K3Cu3As2 (space group R-3m) by r2SCAN+rVV10 -> cell volume per atom 23.8 Å^3/atom
monoclinic Ca<sub>4</sub>AsCl<sub>5</sub> (space group C2/m, No. 12) by r²SCAN -> cell volume per atom 28.1 Å^3/atom
hexagonal Al<sub>3</sub>Ag<sub>2</sub>La (space group P6/mmm, No. 191) by r²SCAN -> cell volume per atom 19.9 Å^3/atom
monoclinic ordered AgGaTe<sub>0.5</sub>S<sub>1.5</sub> (space group C2, No. 5) by r2SCAN+rVV10 -> cell volume per atom 23.1 Å^3/atom